DFT (PBEsol) run on HgZnSe2 (space group P3m1) finished: shear modulus (Hill average) = 18.70 GPa, Young's modulus (Hill average) = 50.42 GPa, elastic constant C11 = 77.22 GPa, elastic constant C12 = 43.87 GPa, elastic constant C13 = 38.96 GPa, elastic constant C33 = 103.8 GPa